First-principles data

compound  symmetry  system  functional  remark  substitution energy [eV]
monoclinic ordered Ta$_{0.8}$Nb$_{0.2}$N  Cm, No. 8  vanadium-for-Ta substitution (site 3 of 4), on 1 of 12 sublattice sites  r²SCAN-L  doubtful: it includes the strain energy of another functional's geometry  0.19
stannite Cu2CdSnS4  I-42m  Co substituting for Sn, 1 in 4  DFT (r2SCAN)  -  0.74
bcc V  -  Sc$_{\mathrm{V}}$, on 1 of 32 sublattice sites  BEEF-vdW  doubtful: it includes the strain energy of another functional's geometry  1.29
Heusler GaCo$_2$Fe  -  Pd$_{\mathrm{Co}}$, on 1 of 16 sublattice sites  DFT (r2SCAN)  -  -0.28
orthorhombic Cu$_2$AgPS$_4$  Pmn2$_1$, No. 31  Au$_{\mathrm{P}}$, on 1 of 4 sublattice sites  DFT (r2SCAN)  -  2.82
trigonal sodium copper cadmium sulfide NaCuCdS$_2$  P3m1, No. 156  Al$_{\mathrm{Cd}}$, on 1 of 9 sublattice sites  MACE-MPA-0 (machine-learned potential)  -  -0.87
hexagonal uranium nickel phosphide U$_2$Ni$_{12}$P$_7$  P$\bar{6}$, No. 174  Hf$_{\mathrm{U}}$ (18-fold site), on 1 of 4 sublattice sites  DFT (PBEsol)  doubtful  -0.79
2H-TaSe$_2$  P6$_3$/mmc, No. 194  Zr$_{\mathrm{Ta}}$, on 1 of 8 sublattice sites  TM  doubtful: it includes the strain energy of another functional's geometry  -0.92
lithium niobate-type ZnGeO$_3$  -  As$_{\mathrm{Zn}}$, on 1 of 8 sublattice sites  DFT-LDA  doubtful: it includes the strain energy of another functional's geometry  3.49
orthorhombic intermetallic Ta$_2$Ru$_3$Pd$_3$  Pmmm, No. 47  Ni$_{\mathrm{Pd}}$ (next to 2 Pd, 6 Ru and 4 Ta), on 1 of 12 sublattice sites  PET-OMat-S (machine-learned potential)  -  0.13
Ag3SF2  C2/m  P substituting for S, 1 in 5  vdW-DF-C09  doubtful: it includes the strain energy of another functional's geometry  1.19
monoclinic ordered Sn$_{0.375}$Ge$_{0.375}$Si$_{0.25}$  Pm, No. 6  Al$_{\mathrm{Sn}}$ (next to 3 Ge and 1 Sn), on 1 of 12 sublattice sites  SG4  doubtful: it includes the strain energy of another functional's geometry  0.24
monoclinic cesium lithium magnesium sulfide CsLiMgS$_2$  C2/m, No. 12  Te$_{\mathrm{S}}$ (5-fold site), on 1 of 12 sublattice sites  r²SCAN+rVV10  -  1.64
La2Co5B4  Fmmm  Zn substituting for Co (site 2 of 3), 1 in 15  DFT (r2SCAN)  -  1.51
B-Ta$_2$O$_5$  -  Ge$_{\mathrm{Ta}}$, on 1 of 8 sublattice sites  hybrid DFT (HSE06)  -  7.33
monoclinic BaH$_2$At  Cm, No. 8  Te$_{\mathrm{At}}$ (22-fold site), on 1 of 8 sublattice sites  DFT (PBEsol)  doubtful  1.75
rhombohedral titanium molybdenum carbide TiMoC  R3m, No. 160  Ta$_{\mathrm{Mo}}$ (site 2 of 2), on 1 of 8 sublattice sites  DFT-LDA  doubtful: it includes the strain energy of another functional's geometry  -0.26
monoclinic ordered In$_{0.125}$Al$_{0.875}$P$_{0.5}$As$_{0.5}$  Pm, No. 6  Te$_{\mathrm{P}}$ (site 2 of 4), on 1 of 16 sublattice sites  DFT (r2SCAN)  doubtful  1.73
orthorhombic TiGeO$_4$  Pmmm, No. 47  Ga$_{\mathrm{Ti}}$ (site 1 of 2), on 1 of 8 sublattice sites  PET-OMat-S (machine-learned potential)  -  5.07
trirutile-type Ta$_2$NiO$_6$  -  Sc$_{\mathrm{Ni}}$, on 1 of 4 sublattice sites  hybrid DFT (HSE06)  doubtful: it includes the strain energy of another functional's geometry  -3.89
monoclinic Al$_3$In$_3$As$_4$Sb$_2$  P2, No. 3  Zn$_{\mathrm{In}}$ (next to 2 As and 2 Sb), on 1 of 6 sublattice sites  r²SCAN+D4  -  0.60
B2 RuAl  Pm-3m  Sb substituting for Ru, 1 in 16  r²SCAN+rVV10  doubtful: it includes the strain energy of another functional's geometry  1.53
monoclinic ordered CaIrGa$_{0.5}$Al$_{0.5}$  C2/c, No. 15  Au$_{\mathrm{Ir}}$, on 1 of 8 sublattice sites  r²SCAN+SOC  doubtful: it includes the strain energy of another functional's geometry  -0.34
Cu2ZnSnS4  I-42m  Ge substituting for Zn, 1 in 4  DFT (r2SCAN)  -  2.53
hexagonal intermetallic Mg$_3$RhPd$_2$Ga$_3$  P$\bar{6}$2m, No. 189  Cu$_{\mathrm{Mg}}$, on 1 of 9 sublattice sites  DFT-LDA  doubtful: it includes the strain energy of another functional's geometry  1.04
trigonal ordered Mg$_{0.25}$Zn$_{0.75}$Se$_{0.5}$Te$_{0.5}$  P3m1, No. 156  Al$_{\mathrm{Zn}}$ (next to 1 Se and 3 Te), on 1 of 12 sublattice sites  DFT-LDA  doubtful: it includes the strain energy of another functional's geometry  0.78
hexagonal intermetallic SrCu  P6$_3$/mmc, No. 194  Zn$_{\mathrm{Cu}}$ (site 2 of 2), on 1 of 16 sublattice sites  DFT (PBEsol)  -  -0.23
monoclinic ordered In$_{0.125}$Ga$_{0.25}$Al$_{0.625}$As  Cm, No. 8  Tl$_{\mathrm{Al}}$ (site 1 of 5), on 1 of 10 sublattice sites  DFT (r2SCAN)  -  1.56
PdSe2  Pa-3  Sn substituting for Pd, 1 in 8  PET-OMat-S (machine-learned potential)  -  0.61
WSTe  -  Nb$_{\mathrm{W}}$ (6-fold site) in a sheet, on 1 of 12 sublattice sites  hybrid DFT (HSE06)  doubtful: it includes the strain energy of another functional's geometry  -1.05
CrB-type ZrAl  Cmcm  Ta substituting for Zr, 1 in 12  SG4  doubtful: it includes the strain energy of another functional's geometry  0.64
MgLaRu  P31m  Ni substituting for Ru (next to 3 La and 6 Mg), 1 in 9  r²SCAN+rVV10  -  -0.66